DFT results

Compound & System & Theory & Transition level above valence band (-1/-2) [eV] & Transition level below conduction band (-1/-2) [eV] \\
\hline
monoclinic hafnia & complex formed by indium substituting for hafnium and an oxygen monovacancy (InHf–VO), on O bonded to 3 Hf at 2.08 Å on average, magnetization 0 μB per cell at charge -1 and 1 μB per cell at charge -2 & HSE & 5.48 & 0.24 \\